DFT results

amorphous oxide of Ga and Zn in the atomic ratio 2:1, H atom (of a hydroxyl; nearest O at 1.053 and 1.44 Å; its O has Ga at 1.85 Å (which has 4 O), Ga at 1.87 Å (4 O)) at interstitial H (charge +1; as a hydroxyl; nearest metals Ga at 2.2 Å, Ga at 2.4 Å, Ga at 2.6 Å, Ga at 3.1 Å and Zn at 3.3 Å) / r2SCAN (remark: such values missed their lab check, which had only other elements; a learned potential made the glass) / quadrupole coupling C_Q of ²H: 0.106 MHz / field-gradient asymmetry η: 0.19
amorphous oxide of In and Ga in the atomic ratio 3:1, H atom (neighbours In at 1.73 Å (which has 4 O), In at 2.01 Å (5 O); nearest O at 2.28 and 2.46 Å) at interstitial H (charge -1; as H on metal; nearest metals In at 1.7 Å, In at 2.0 Å, In at 3.0 Å, In at 3.3 Å and In at 3.4 Å) / r2SCAN (remark: such values missed their lab check, which had only other elements; a learned potential made the glass; usually not the lowest form at this charge) / quadrupole coupling C_Q of ²H: 0.083 MHz / field-gradient asymmetry η: 0.04
amorphous oxide of In and Zn in the atomic ratio 1:2, H atom (neighbours Zn at 1.60 Å (which has 3 O), Zn at 1.69 Å (4 O); nearest O at 2.73 and 2.84 Å) at interstitial H (charge -1; as H on metal; nearest metals Zn at 1.6 Å, Zn at 1.7 Å, Zn at 3.2 Å, Zn at 3.2 Å and Zn at 3.2 Å) / LAK on r2SCAN geometries (remark: such values missed their lab check, which had only other elements; a learned potential made the glass; usually not the lowest form at this charge; the sign means little, as η is near 1) / quadrupole coupling C_Q of ²H: 0.053 MHz / field-gradient asymmetry η: 0.91
amorphous oxide with a metal composition of In:Ga:Zn = 2:1:3, H atom (of a hydroxyl; nearest O at 1.006 and 1.62 Å; its O has Zn at 2.12 Å (which has 4 O), In at 2.24 Å (6 O), In at 2.26 Å (5 O)) at interstitial H (charge -1; as a hydroxyl; nearest metals Zn at 2.6 Å, Zn at 2.6 Å, In at 2.6 Å, In at 2.8 Å and In at 2.8 Å) / HSE06 on r2SCAN geometries (remark: such values missed their lab check, which had only other elements; a learned potential made the glass; it may ionize in a larger cell; metals trap two of the electrons, and in HSE06 such forms are almost never as stable as charge +1; includes a lasting rearrangement of the glass) / quadrupole coupling C_Q of ²H: 0.180 MHz / field-gradient asymmetry η: 0.05
amorphous oxide with a metal composition of In:Ga:Zn = 5:1:6, H atom (neighbours In at 1.86 Å (which has 4 O), In at 2.06 Å (5 O); nearest O at 2.50 and 2.59 Å) at an O vacancy with one H 2.0 Å away (charge -1; as H on metal; the missing O was bonded to 1 In, 1 Ga and 1 Zn; the metals nearest to the vacant site are Zn at 1.6 Å, Ga at 1.7 Å, In at 2.3 Å, Zn at 3.4 Å and In at 3.4 Å) / LAK on r2SCAN geometries (remark: such values missed their lab check, which had only other elements; a learned potential made the glass; it may ionize in a larger cell; metals trap two of the electrons, and in HSE06 such forms are almost never as stable as charge +1) / quadrupole coupling C_Q of ²H: 0.059 MHz / field-gradient asymmetry η: 0.14
amorphous oxide with a metal composition of In:Ga:Zn = 5:1:3, H atom (neighbours In at 1.96 Å (which has 5 O), In at 1.96 Å (5 O); nearest O at 2.57 and 2.61 Å) at interstitial H (charge -1; as H on metal; nearest metals In at 2.0 Å, In at 2.0 Å, Zn at 2.6 Å, Zn at 3.0 Å and Ga at 3.2 Å) / LAK on r2SCAN geometries (remark: such values missed their lab check, which had only other elements; a learned potential made the glass; usually not the lowest form at this charge) / quadrupole coupling C_Q of ²H: 0.051 MHz / field-gradient asymmetry η: 0.25
amorphous oxide of Ga and Zn in the atomic ratio 5:1, H atom (neighbours Ga at 1.68 Å (which has 4 O), Ga at 1.81 Å (4 O); nearest O at 2.44 and 2.45 Å) at interstitial H (charge -1; as H on metal; nearest metals Ga at 1.7 Å, Ga at 1.8 Å, Ga at 2.8 Å, Ga at 3.0 Å and Ga at 3.6 Å) / LAK on r2SCAN geometries (remark: such values missed their lab check, which had only other elements; a learned potential made the glass; usually not the lowest form at this charge; includes a lasting rearrangement of the glass) / quadrupole coupling C_Q of ²H: 0.070 MHz / field-gradient asymmetry η: 0.13
amorphous In-Ga-Zn oxide (In:Ga:Zn = 3:1:1), H atom (neighbours Zn at 1.70 Å (which has 4 O), In at 1.85 Å (5 O); nearest O at 2.36 and 2.43 Å) at an O vacancy with one H 2.9 Å away (charge -1; as H on metal; the missing O was bonded to 2 In, 1 Ga and 1 Zn; the metals nearest to the vacant site are In at 1.4 Å, Ga at 1.7 Å, In at 2.5 Å, Zn at 2.5 Å and In at 3.6 Å) / HSE06 on r2SCAN geometries (remark: such values missed their lab check, which had only other elements; a learned potential made the glass; metals trap two of the electrons, and in HSE06 such forms are almost never as stable as charge +1) / quadrupole coupling C_Q of ²H: 0.084 MHz / field-gradient asymmetry η: 0.02
amorphous oxide of In and Ga in the atomic ratio 2:1, H atom (of a hydroxyl; nearest O at 1.022 and 1.49 Å; its O has Ga at 1.99 Å (which has 5 O), Ga at 2.01 Å (6 O), In at 2.31 Å (6 O)) at interstitial H (charge +1; as a hydroxyl; nearest metals Ga at 2.4 Å, Ga at 2.4 Å, Ga at 2.4 Å, In at 2.8 Å and In at 2.9 Å) / r2SCAN (remark: such values missed their lab check, which had only other elements; a learned potential made the glass) / quadrupole coupling C_Q of ²H: 0.142 MHz / field-gradient asymmetry η: 0.11
amorphous oxide with a metal composition of In:Ga:Zn = 1:4:1, H atom (neighbours Ga at 1.77 Å (which has 5 O), In at 1.87 Å (5 O), Ga at 2.16 Å (4 O); nearest O at 2.33 and 2.46 Å) at interstitial H (charge -1; as H on metal; nearest metals Ga at 1.8 Å, In at 1.9 Å, Ga at 2.2 Å, Ga at 3.2 Å and Ga at 3.3 Å) / r2SCAN (remark: such values missed their lab check, which had only other elements; a learned potential made the glass; usually not the lowest form at this charge; includes a lasting rearrangement of the glass) / quadrupole coupling C_Q of ²H: 0.065 MHz / field-gradient asymmetry η: 0.41
amorphous oxide with a metal composition of In:Ga:Zn = 1:2:1, H atom (of a hydroxyl; nearest O at 0.970 and 2.20 Å; its O has Ga at 1.93 Å (which has 5 O), Ga at 1.93 Å (4 O)) at interstitial H (charge +1; as a hydroxyl; nearest metals Ga at 2.5 Å, Ga at 2.5 Å, Zn at 2.9 Å, In at 3.0 Å and In at 4.0 Å) / r2SCAN (remark: such values missed their lab check, which had only other elements; a learned potential made the glass; includes a lasting rearrangement of the glass) / quadrupole coupling C_Q of ²H: 0.282 MHz / field-gradient asymmetry η: 0.09
amorphous oxide with a metal composition of In:Ga:Zn = 3:2:1, H atom (neighbours Ga at 1.75 Å (which has 4 O), In at 2.16 Å (5 O), In at 2.36 Å (5 O); nearest O at 2.44 and 2.57 Å) at an O vacancy holding one H (charge +1; as H on metal; the missing O was bonded to 2 In and 1 Ga; nearest metals Ga at 1.8 Å, In at 2.2 Å, In at 2.3 Å, In at 3.6 Å and Ga at 3.7 Å) / LAK on r2SCAN geometries (remark: such values missed their lab check, which had only other elements; a learned potential made the glass) / quadrupole coupling C_Q of ²H: -0.037 MHz / field-gradient asymmetry η: 0.81
amorphous oxide of In and Zn in the atomic ratio 5:1, H atom (neighbours In at 1.85 Å (which has 3 O); nearest O at 2.65 and 2.69 Å) at an O vacancy holding two H (charge 0; as two H on metals; the missing O was bonded to 3 In; nearest metals In at 1.8 Å, In at 2.3 Å, In at 2.4 Å, In at 3.1 Å and In at 3.3 Å) / r2SCAN (remark: such values missed their lab check, which had only other elements; a learned potential made the glass) / quadrupole coupling C_Q of ²H: 0.038 MHz / field-gradient asymmetry η: 0.28
amorphous oxide of Ga and Zn in the atomic ratio 1:2, H atom (of a hydroxyl; nearest O at 1.038 and 1.42 Å; its O has Zn at 1.92 Å (which has 4 O), Zn at 2.01 Å (4 O), Zn at 2.09 Å (5 O)) at interstitial H (charge -1; as a hydroxyl; nearest metals Zn at 2.2 Å, Zn at 2.4 Å, Zn at 2.4 Å, Zn at 2.5 Å and Zn at 2.6 Å) / r2SCAN (remark: such values missed their lab check, which had only other elements; a learned potential made the glass; metals trap two of the electrons, and in HSE06 such forms are almost never as stable as charge +1; includes a lasting rearrangement of the glass) / quadrupole coupling C_Q of ²H: 0.119 MHz / field-gradient asymmetry η: 0.18
amorphous InGaZnO4 (cooled at 3 K/ps), H atom (of a hydroxyl; nearest O at 0.980 and 2.13 Å; its O has Ga at 1.91 Å (which has 4 O), Ga at 1.93 Å (4 O)) at interstitial H (charge -1; as a hydroxyl; nearest metals Ga at 2.4 Å, Ga at 2.4 Å, Zn at 2.6 Å, Ga at 3.2 Å and Ga at 3.3 Å) / HSE06 on r2SCAN geometries (remark: such values missed their lab check, which had only other elements; a learned potential made the glass; it may ionize in a larger cell; metals trap two of the electrons, and in HSE06 such forms are almost never as stable as charge +1) / quadrupole coupling C_Q of ²H: 0.258 MHz / field-gradient asymmetry η: 0.10
amorphous oxide with a metal composition of In:Ga:Zn = 2:1:1, H atom (neighbours Ga at 1.53 Å (which has 3 O); nearest O at 2.14 and 2.80 Å) at an O vacancy with one H 3.1 Å away (charge -1; as H on metal; the missing O was bonded to 1 Ga and 2 Zn; the metals nearest to the vacant site are Zn at 1.6 Å, Ga at 1.6 Å, Zn at 2.2 Å, Zn at 2.6 Å and In at 3.3 Å) / HSE06 on r2SCAN geometries (remark: such values missed their lab check, which had only other elements; a learned potential made the glass; the structure isn't a minimum in HSE06; it may ionize in a larger cell; metals trap two of the electrons, and in HSE06 such forms are almost never as stable as charge +1) / quadrupole coupling C_Q of ²H: 0.079 MHz / field-gradient asymmetry η: 0.12
amorphous oxide with a metal composition of In:Ga:Zn = 4:2:3, H atom (neighbours Ga at 1.73 Å (which has 5 O), Zn at 1.75 Å (4 O); nearest O at 2.50 and 2.67 Å) at an O vacancy with one H 2.8 Å away (charge -1; as H on metal; the missing O was bonded to 3 In; the metals nearest to the vacant site are In at 1.9 Å, In at 2.0 Å, In at 2.5 Å, In at 3.1 Å and In at 3.2 Å) / LAK on r2SCAN geometries (remark: such values missed their lab check, which had only other elements; a learned potential made the glass; metals trap two of the electrons, and in HSE06 such forms are almost never as stable as charge +1; the sign means little, as η is near 1) / quadrupole coupling C_Q of ²H: -0.041 MHz / field-gradient asymmetry η: 0.96
amorphous In-Ga oxide (In:Ga = 1:5), H atom (neighbours Ga at 1.52 Å (which has 3 O); nearest O at 2.63 and 2.72 Å) at an O vacancy holding one H (charge -1; as H on metal; the missing O was bonded to 1 In and 2 Ga; nearest metals Ga at 1.8 Å, In at 2.1 Å, Ga at 2.1 Å, Ga at 3.4 Å and Ga at 3.6 Å) / LAK on r2SCAN geometries (remark: such values missed their lab check, which had only other elements; a learned potential made the glass; metals trap two of the electrons, and in HSE06 such forms are almost never as stable as charge +1) / quadrupole coupling C_Q of ²H: 0.092 MHz / field-gradient asymmetry η: 0.05
amorphous oxide of In and Ga in the atomic ratio 1:2, H atom (of a hydroxyl; nearest O at 0.975 and 2.26 Å; its O has Ga at 1.88 Å (which has 4 O), In at 2.21 Å (5 O)) at interstitial H (charge -1; as a hydroxyl; nearest metals Ga at 2.4 Å, Ga at 2.5 Å, Ga at 2.8 Å, In at 2.9 Å and In at 3.2 Å) / r2SCAN (remark: such values missed their lab check, which had only other elements; a learned potential made the glass; metals trap two of the electrons, and in HSE06 such forms are almost never as stable as charge +1; includes a lasting rearrangement of the glass) / quadrupole coupling C_Q of ²H: 0.266 MHz / field-gradient asymmetry η: 0.07
amorphous oxide of In and Zn in the atomic ratio 1:5, H atom (neighbours Zn at 1.71 Å (which has 3 O), In at 1.87 Å (4 O); nearest O at 2.49 and 2.50 Å) at interstitial H (charge -1; as H on metal; nearest metals Zn at 1.7 Å, In at 1.9 Å, Zn at 2.7 Å, Zn at 2.8 Å and Zn at 3.0 Å) / HSE06 on r2SCAN geometries (remark: such values missed their lab check, which had only other elements; a learned potential made the glass; usually not the lowest form at this charge; includes a lasting rearrangement of the glass) / quadrupole coupling C_Q of ²H: 0.064 MHz / field-gradient asymmetry η: 0.27
Ga2O3 with an amorphous structure, H atom (neighbours Ga at 1.64 Å (which has 5 O), Ga at 2.02 Å (5 O); nearest O at 2.30 and 2.35 Å) at interstitial H (charge -1; as H on metal; nearest metals Ga at 1.6 Å, Ga at 2.0 Å, Ga at 2.7 Å, Ga at 2.9 Å and Ga at 2.9 Å) / HSE06 on r2SCAN geometries (remark: such values missed their lab check, which had only other elements; a learned potential made the glass; usually not the lowest form at this charge) / quadrupole coupling C_Q of ²H: 0.050 MHz / field-gradient asymmetry η: 0.39
amorphous oxide with a metal composition of In:Ga:Zn = 3:1:2, H atom (neighbours Ga at 1.64 Å (which has 4 O), In at 2.16 Å (5 O); nearest O at 2.42 and 2.56 Å) at an O vacancy with one H 2.0 Å away (charge -1; as H on metal; the missing O was bonded to 3 In; the metals nearest to the vacant site are In at 1.7 Å, In at 1.7 Å, In at 2.2 Å, Ga at 3.6 Å and Ga at 3.6 Å) / HSE06 on r2SCAN geometries (remark: such values missed their lab check, which had only other elements; a learned potential made the glass; metals trap two of the electrons, and in HSE06 such forms are almost never as stable as charge +1) / quadrupole coupling C_Q of ²H: 0.057 MHz / field-gradient asymmetry η: 0.34
amorphous Ga-Zn oxide (Ga:Zn = 1:5), H atom (neighbours Ga at 1.61 Å (which has 3 O), Zn at 1.86 Å (3 O); nearest O at 2.76 and 2.81 Å) at an O vacancy holding two H (charge +2; as one H on metal and a hydroxyl; the missing O was bonded to 1 Ga and 3 Zn; nearest metals Ga at 1.8 Å, Zn at 1.9 Å, Zn at 2.5 Å, Ga at 3.2 Å and Zn at 3.2 Å) / r2SCAN (remark: such values missed their lab check, which had only other elements; a learned potential made the glass) / quadrupole coupling C_Q of ²H: 0.066 MHz / field-gradient asymmetry η: 0.27
amorphous In-Ga-Zn oxide (In:Ga:Zn = 10:1:1), H atom (neighbours In at 1.73 Å (which has 3 O); nearest O at 2.56 and 3.03 Å) at an O vacancy holding one H (charge +1; as H on metal; the missing O was bonded to 4 In; nearest metals In at 2.0 Å, In at 2.5 Å, In at 2.6 Å, In at 3.4 Å and In at 4.2 Å) / HSE06 on r2SCAN geometries (remark: such values missed their lab check, which had only other elements; a learned potential made the glass) / quadrupole coupling C_Q of ²H: 0.061 MHz / field-gradient asymmetry η: 0.03
amorphous oxide of In and Zn in the atomic ratio 1:3, H atom (of a hydroxyl; nearest O at 1.073 and 1.34 Å; its O has Zn at 1.91 Å (which has 4 O), In at 2.16 Å (5 O), In at 2.17 Å (6 O)) at interstitial H (charge +1; as a hydroxyl; nearest metals Zn at 2.4 Å, Zn at 2.5 Å, In at 2.6 Å, In at 2.7 Å and In at 2.7 Å) / LAK on r2SCAN geometries (remark: such values missed their lab check, which had only other elements; a learned potential made the glass) / quadrupole coupling C_Q of ²H: 0.071 MHz / field-gradient asymmetry η: 0.14